Simulation summary

With GGA-PBEsol, we obtain for ordered In0.375Al0.375Ga0.25As (Pm) (remark: doubtful: it includes the strain energy of another functional's geometry) a mixing energy relative to In3Ga5As8 and In3Al5As8 in the Amm2 structure of 0.415 meV/atom.